tetragonal MgZnSe2 in P-4m2, No. 115, Ru in an interstitial position (Ru_i), chemically ordered alloy
functional: G0W0 from r2SCAN + r2SCAN+rVV10 relaxation energies
remark: a lower state may be missing; less sure for a partly filled d or f shell; the host's gap may be too narrow; not converged with the cell's size; not checked against measurements
(2+/+) CTL above the VBM: 1.55 eV

rutile germanium oxide, N–Al defect pair (N_O–Al_Ge), charge +1, spin 1/2, about C1 symmetry, nucleus: N with 1 O at 1.42 Å, 1 Al at 1.89 Å and 1 Ge at 1.94 Å, part of the defect and with the most spin
functional: DD-PBE0 on HSE06 geometries
remark: this charge is never the stable one
¹⁴N isotropic hyperfine coupling constant: 38.8 MHz
nitrogen-14 anisotropic hyperfine parameter (A∥ − a)/2: 42.5 MHz
quadrupolar coupling constant CQ for nitrogen-14: -6.54 MHz
Voronoi spin population of the atom: 0.791 electrons

W(110) whose terrace holds 3.5 Br atoms per nm², etch step *WBr4 + *Br → WBr5(g) (the W is an adatom, and takes Br from the terrace), cell area 1.13 nm²
functional: rev-vdW-DF2//r2SCAN+rVV10
remark: not checked against measurements; a structure isn't fully relaxed; other bonds change too; the open-shell product is less sure
energy to desorb the gaseous product from its lowest-energy adsorbed form found: 6.01 eV

GaP:Se (F-43m, N_Se = 7.7×10²⁰ cm⁻³, 3.12% of P sites), neutral dopants on a regular lattice, r2SCAN cell of the dopant-free crystal, SOC off
functional: TASK on r2SCAN geometries
remark: the same calculation in HSE06 missed its lab check; the sampled k-points may miss some valleys
optical effective mass m*_opt of the dopant-free host with as many extra electrons and a uniform neutralizing background: 0.402 mₑ
unscreened plasma frequency of the undoped host with the same number of electrons in a jellium background: 1.63 eV

layered hexagonal (held flat) AlN with Ca on 16.7% of the cation sites and Ti on 16.7% of the cation sites, clamped to the wurtzite phase's (0001) plane at -3% biaxial strain, one quasi-random Al32Ca8Ti8N48 cell
functional: r2SCAN+rVV10
effective coordination of Al atoms: 3.4
average bond length of Al: 1.825 Å
effective coordination of Ca atoms: 4.1
average bond length of Ca: 2.246 Å
effective coordination of Ti atoms: 3.8
average bond length of Ti: 1.903 Å

α-Al2O3 in R-3c, Mg on Al's site next to N on O's site, charge +1, C1 symmetry, atom: the defect's N, with 1 O, 2 Al and 1 Mg as neighbours
functional: r2SCAN
single-atom spring constant k_max along the stiffest direction with all other atoms clamped: 27.9 eV/Å²
middle eigenvalue of the on-site force-constant matrix with all other atoms held fixed: 20.0 eV/Å²
minimum principal value of the onsite force-constant tensor Φii (all other atoms clamped): 11.5 eV/Å²

H_i point defect near the interface of a-La2O3 on a-HfO2, 0.7 Å inside a-La2O3 from interface 1, coordinated by 1 O (q = +1) or by 1 Hf and 2 La (q = -1)
functional: HSE06
remark: one site in one model; not converged with the cell's size; its depth differs with its charge; this method missed its lab check
effective correlation energy U for defect charge q = 0: -3.57 eV

Sb at an Mo site in a-Mo2C, avg. over sites
functional: r2SCAN
remark: not checked against measurements; a learned potential made the glass; only 2 sites gave a value; sites were chosen for an easy hop of the host's atom
hopping barrier to a neighbouring vacant Mo site: 0.64 eV